Compound  Symmetry  Theory  E_f [eV per atom]  experimental value
sodium zinc antimonide (NaZnSb)  P4/nmm  r²SCAN  -0.4  -
dmitryivanovite (calcium monoaluminate)  -  PBEsol  -3.1  formation enthalpy = -2327 kJ/mol (298 K)
Ti2CaO4  Cmcm  r2SCAN+U  -3.3  -
dolomite-type MgSnB2O6  -  HSE06  -2.4  -
AlGeSe  R-3m  r2SCAN+rVV10  -0.6  -
CuGdKO3  C2/m  r2SCAN+U  -2.3  -
Cd4HgTe5  I-4  r2SCAN+rVV10  -0.4  -
Zn5TeSe4  I-4  r²SCAN  -0.8  -
CuLuS2  P3m1  r²SCAN  -1.6  -
Gd5Ni2Sb  I4/mcm  r2SCAN+rVV10  -0.5  -
PaPb3  Pm-3m  OFR2  -0.1  -
MnBaTeO6  P312  r²SCAN  -2.0  -
MgSb2O4  P42/mbc  r²SCAN  -1.9  -
rubidium tetrafluoroaluminate (RbAlF4)  P-62m  r2SCAN+rVV10  -3.7  -
Mg4HgS5  R-3m  r2SCAN+rVV10  -1.4  -
AsTeSe3  P21/m  r2SCAN+rVV10  0.0  -
HfZrCu2Ga2  Pmc21  r²SCAN  -0.5  -
TmCs3S3  C2/m  r2SCAN+rVV10  -1.7  -
YPtSb  F-43m  r²SCAN  -1.4  -
ZnLaSbO  P4/nmm  r²SCAN  -1.9  -
Al8Mn4Th  I4/mmm  r²SCAN  -0.3  -
BiHgSb  Cm  r2SCAN+rVV10  0.0  -
Cs3BP2  C2/c  r²SCAN  -0.6  -
ZnSiAsP  I212121  r²SCAN  -0.3  -